First-principles data

At the HSE06+D3 level, C10H4F2O2Te [#62] shows a volume of 13 Å³ per atom.